DFT results

Task: estimate the LAK ΔSCF on r²SCAN geometries result for an In atom (neighbours O at 2.09, 2.12, 2.14, 2.17 and 2.20 Å; nearest metal In at 3.09 Å; 2.15 Å from the defect) at an O vacancy (charge +2; the missing O was bonded to 3 In; nearest metals In at 2.2 Å, In at 2.6 Å, In at 2.7 Å, In at 3.4 Å and In at 3.7 Å) in non-crystalline In₂O₃ (remark: not checked against measurements; a learned potential made the glass; includes a lasting rearrangement of the glass; without the cell's charged background, about 0.2 eV higher per unit of positive charge).
Answer: In 3d chemical shift in binding energy, referenced to the average of all In sites in the defect-free film 0.71 eV

Task: estimate the HSE06 ΔSCF on r²SCAN geometries result for an In atom (neighbours O at 2.11, 2.13, 2.15 and 2.19 Å; H at 1.83 Å; nearest metal Ga at 3.09 Å; 1.83 Å from the defect) at an O vacancy holding one H (charge +1; as H on metal; the missing O was bonded to 1 In and 3 Ga; nearest metals Ga at 2.1 Å, Ga at 2.1 Å, In at 2.2 Å, Ga at 2.4 Å and Ga at 3.2 Å) in amorphous In-Ga oxide (In:Ga = 1:2) (remark: not checked against measurements; a learned potential made the glass; without the cell's charged background, about 0.2 eV higher per unit of positive charge).
Answer: In 3d chemical shift in binding energy, referenced to the average of all In sites in the defect-free film 0.27 eV

Q: What does HSE06 ΔSCF on r²SCAN geometries give for an In atom (neighbours O at 2.11, 2.14, 2.15, 2.17 and 2.18 Å; nearest metal Ga at 3.17 Å; 2.36 Å from the defect) at an O vacancy (charge +2; the missing O was bonded to 4 In; nearest metals In at 2.1 Å, In at 2.4 Å, In at 2.5 Å, In at 2.6 Å and Zn at 3.7 Å) in amorphous In-Ga-Zn oxide (In:Ga:Zn = 5:1:3) (remark: not checked against measurements; a learned potential made the glass; without the cell's charged background, about 0.2 eV higher per unit of positive charge)?
A: The In 3d chemical shift in binding energy, referenced to the average of all In sites in the defect-free film is 0.38 eV.

Task: estimate the HSE06 ΔSCF on r²SCAN geometries result for an In atom (with a share of the trapped electrons; neighbours O at 2.15, 2.15 and 2.38 Å; nearest metal In at 3.22 Å; 2.46 Å from the defect) at an O vacancy holding one H (charge -1; as H on metal; the missing O was bonded to 2 In and 1 Ga; nearest metals Ga at 1.9 Å, In at 2.2 Å, In at 2.5 Å, In at 3.5 Å and In at 3.7 Å) in amorphous InGaZnO_x (In/Ga/Zn molar ratio 3/1/1) (remark: not checked against measurements; a learned potential made the glass; it may ionize in a larger cell; metals trap two of the electrons, and in HSE06 such forms are almost never as stable as charge +1; without the cell's charged background, about 0.2 eV higher per unit of positive charge).
Answer: In 3d chemical shift in binding energy, referenced to the average of all In sites in the defect-free film -1.07 eV

Q: What does LAK ΔSCF on r²SCAN geometries give for an In atom (neighbours O at 2.08, 2.11, 2.21, 2.23 and 2.43 Å; H at 1.87 Å; nearest metal In at 3.11 Å; 1.87 Å from the defect) at interstitial H (charge -1; as H on metal; nearest metals In at 1.9 Å, In at 2.2 Å, In at 2.6 Å, In at 3.2 Å and In at 3.3 Å) in amorphous InGaZnO_x (In/Ga/Zn molar ratio 10/1/1) (remark: not checked against measurements; a learned potential made the glass; usually not the lowest form at this charge; without the cell's charged background, about 0.2 eV higher per unit of positive charge)?
A: The In 3d chemical shift in binding energy, referenced to the average of all In sites in the defect-free film is -0.20 eV.

Q: What does LAK ΔSCF on r²SCAN geometries give for an In atom (with a share of the trapped electrons; neighbours O at 2.13, 2.23 and 2.39 Å; nearest metal In at 2.99 Å; 3.69 Å from the defect) at interstitial H (charge -1; as a hydroxyl; nearest metals Zn at 2.1 Å, In at 2.5 Å, In at 2.5 Å, In at 2.6 Å and In at 3.2 Å) in amorphous indium zinc oxide with an atomic In:Zn ratio of 5:1 (remark: not checked against measurements; a learned potential made the glass; it may ionize in a larger cell; metals trap two of the electrons, and in HSE06 such forms are almost never as stable as charge +1; without the cell's charged background, about 0.2 eV higher per unit of positive charge)?
A: The In 3d chemical shift in binding energy, referenced to the average of all In sites in the defect-free film is -0.12 eV.

Task: estimate the LAK ΔSCF on r²SCAN geometries result for an In atom (with a share of the trapped electrons; neighbours O at 2.10, 2.23, 2.31, 2.43 and 2.45 Å; nearest metal In at 2.81 Å; 2.02 Å from the defect) at an O vacancy (charge 0; the missing O was bonded to 3 In and 1 Ga; nearest metals In at 2.0 Å, Ga at 2.0 Å, In at 2.2 Å, In at 2.5 Å and Zn at 3.5 Å) in low-density non-crystalline InGaZnO₄ (mass density 4.75 g/cm³) (remark: not checked against measurements; a learned potential made the glass).
Answer: In 3d chemical shift in binding energy, referenced to the average of all In sites in the defect-free film -0.29 eV

Task: estimate the LAK ΔSCF on r²SCAN geometries result for an In atom (with a share of the trapped electrons; neighbours O at 2.20, 2.23 and 2.25 Å; nearest metal Zn at 2.72 Å; 1.54 Å from the defect) at an O vacancy (charge 0; the missing O was bonded to 3 In and 1 Zn; nearest metals In at 1.5 Å, Zn at 1.8 Å, In at 2.3 Å, In at 2.9 Å and Zn at 3.3 Å) in amorphous InGaZnO_x (In/Ga/Zn molar ratio 5/1/6) (remark: not checked against measurements; a learned potential made the glass).
Answer: In 3d chemical shift in binding energy, referenced to the average of all In sites in the defect-free film 0.01 eV

Q: What does HSE06 ΔSCF on r²SCAN geometries give for a metal with a share of the trapped electrons at interstitial H (charge -1; with two electrons trapped on metals) in amorphous In-Ga-Zn oxide (In:Ga:Zn = 3:2:1) (remark: not checked against measurements; a learned potential made the glass; without the cell's charged background, about 0.2 eV higher per unit of positive charge; some sites may ionize in a larger cell; most sites include a lasting rearrangement of the glass; most sites are probably less stable than at charge +1)?
A: The average In 3d chemical shift at 15 indium sites from the mean indium binding energy in the defect-free film is -0.41 eV, the lowest shift in In 3d core-electron binding energy (ΔCEBE) among 15 indium sites, measured from the indium mean in the defect-free film is -0.96 eV, the In 3d chemical shift with respect to the average In 3d binding energy in the defect-free film, highest of 15 sites where that atom is indium is -0.05 eV, the average In 3d chemical shift for indium bonded to 4 O (8 sites, relative to the mean indium binding energy in the defect-free film) is -0.47 eV and the average In 3d chemical shift for indium bonded to 5 O (4 sites, relative to the mean indium binding energy in the defect-free film) is -0.39 eV.

Task: estimate the LAK ΔSCF on r²SCAN geometries result for an In atom (with a share of the trapped electrons; neighbours O at 2.13, 2.18, 2.19 and 2.32 Å; nearest metal In at 2.72 Å; 3.2 Å from the defect) at interstitial H (charge -1; as a hydroxyl; nearest metals Zn at 2.4 Å, Ga at 2.5 Å, Zn at 3.0 Å, In at 3.2 Å and Ga at 3.3 Å) in amorphous InGaZnO_x (In/Ga/Zn molar ratio 4/2/3) (remark: not checked against measurements; a learned potential made the glass; it may ionize in a larger cell; metals trap two of the electrons, and in HSE06 such forms are almost never as stable as charge +1; includes a lasting rearrangement of the glass; without the cell's charged background, about 0.2 eV higher per unit of positive charge).
Answer: In 3d chemical shift in binding energy, referenced to the average of all In sites in the defect-free film -0.49 eV

Q: What does HSE06 ΔSCF on r²SCAN geometries give for an In atom (neighbours O at 2.11, 2.18, 2.18, 2.39, 2.40 and 2.44 Å; nearest metal Zn at 3.06 Å; 2.57 Å from the defect) at an O vacancy (charge +2; the missing O was bonded to 2 In, 1 Ga and 1 Zn; nearest metals Ga at 2.1 Å, Zn at 2.4 Å, In at 2.4 Å, In at 2.6 Å and Ga at 3.2 Å) in amorphous InGaZnO_x (In/Ga/Zn molar ratio 2/1/2) (remark: not checked against measurements; a learned potential made the glass; without the cell's charged background, about 0.2 eV higher per unit of positive charge)?
A: The In 3d chemical shift in binding energy, referenced to the average of all In sites in the defect-free film is 0.84 eV.

Q: What does r²SCAN ΔSCF give for an In atom (with a share of the trapped electrons; neighbours O at 2.17, 2.19 and 2.24 Å; nearest metal Zn at 3.09 Å; 2.58 Å from the defect) at interstitial H (charge -1; as a hydroxyl; nearest metals Ga at 2.4 Å, In at 2.6 Å, In at 2.7 Å, Zn at 3.3 Å and In at 3.6 Å) in amorphous InGaZnO_x (In/Ga/Zn molar ratio 3/1/2) (remark: not checked against measurements; a learned potential made the glass; it may ionize in a larger cell; metals trap two of the electrons, and in HSE06 such forms are almost never as stable as charge +1; without the cell's charged background, about 0.2 eV higher per unit of positive charge)?
A: The In 3d chemical shift in binding energy, referenced to the average of all In sites in the defect-free film is -1.15 eV.